{"compound": "monoclinic hafnium oxide", "system": "La on the Hf site next to the O vacancy (La_Hf–V_O), O site surrounded by 3 Hf atoms averaging 2.08 Å away, m_tot(q = 0) = 1 μB, m_tot(q = -1) = 0 μB", "method": "r2SCAN meta-GGA", "remark": "the host also self-traps holes; such energies were too low in their lab check", "vertical emission energy if radiative (hole capture at charge -1) [eV]": 2.98}